DFT results

CoTe2 in P-3m1; rev-vdW-DF2; density of states at the Fermi level: 0.497 states/eV per atom; mean Fermi velocity: 5.840 10⁵ m/s; energy relative to the Pnnm structure: -22.58 meV/atom
MnTe in Fm-3m, +1% biaxial strain in the (111) plane; RPBE (remark: not the ground state); density of states at the Fermi level: 0.484 states/eV per atom; mean Fermi velocity: 5.029 10⁵ m/s; spin polarisation near the Fermi level: 11.02 %; largest spin moment on one atom: 4.431 μB; energy relative to the unstrained cell: 1.060 meV/atom; mean in-plane stress, positive in tension: 0.754 GPa [lab value: unstrained MnTe (NiAs type, P63/mmc): ordered moment = 5 μB (for Mn)]
body-centered cubic elemental tin, under an applied pressure of 0.5 GPa; PW91; density of states at the Fermi level: 0.602 states/eV per atom; mean Fermi velocity: 14.49 10⁵ m/s
I₃In₄Sb₃ in P2/m, monoclinic; GGA-PBEsol; density of states at the Fermi level: 0.334 states/eV per atom